With DFT-r2SCAN, we obtain for Vac_Mg^× in Mg2HgTe3 [I-4m2] (Mg-rich) a ΔEf of 3.98 eV.

With r2SCAN+U+V (U and V by linear response), we obtain for Ti2V4O9 [P-3c1] (element: V) a highest r2SCAN+U+V on-site magnetic moment of 2.16 μB.

Calculations on the (011) surface of Ga2TiO5 [Cmcm] with DFT-r2SCAN (remark: may be polar) yield a specific surface energy of 1.44 J m⁻².

Calculations on K2Pt2Sn [C2/c] with r2SCAN+rVV10 yield a volumetric mass density of 7.44 g/cc, a formation energy with respect to competing phases of 17 meV/atom, a cohesive energy of the solid of 3.86 eV/atom and a DOS(EF) of 0.27 per eV per atom.

Calculations on K2Ag2GeS4 [Fddd] with DFT-r2SCAN yield a G of 11 GPa and an E-modulus of 30 GPa.

Calculations on Vac_Al^× in CuPt-ordered Ga0.5Al0.5As with DFT-r2SCAN yield a total magnetic moment change ΔM upon vacancy formation of 1.86 μB.

Calculations on ordered Hf0.75Zr0.25N [R-3m] with DFT-r2SCAN yield a net magnetization of 0.00 μ_B/atom.

With DFT-r2SCAN, we obtain for the (20-1) facet of Pd5S2 [C2/c] a vacuum work function of 5.15 eV.

Calculations on ZnTiNb2O8 [P2] with DFT-HSE06 yield a theoretical minimum direct energy gap of 4.21 eV.

Calculations on the (100) facet of BeCdSi2As4 [I-4] with DFT-r2SCAN yield a VBM depth below vacuum of 5.05 eV.

Calculations on Pb4SnSe5 [R-3m] with HSE06 with spin-orbit coupling yield a theoretical band gap of 0.00 eV.

Calculations on Mg8Cd4Zn3SnS16 [I-4m2] with r2SCANh yield a formation energy from the elements of -1.22 eV/atom.

With r2SCAN+rVV10, we obtain for SrBiVO5 [P-1] a formation energy from the elements of -2.57 eV/atom.

Calculations on Zn2Ge3O8 [P4_332] with DFT-r2SCAN yield a volumetric mass density of 5.71 g/cc, a formation energy with respect to competing phases of 5 meV/atom and a cohesive energy of the solid of 4.65 eV/atom. Measurements on it find a density of 5.72 g/cm³ (ordered spinel, X-ray density).

Calculations on the (021) facet of BaRu3O9 [P2_1/m] with DFT-r2SCAN yield a vacuum work function of 5.43 eV.

With DFT-r2SCAN, we obtain for Y2CuGeBi [P6_3/mmc] a bulk modulus B0 of 78 GPa.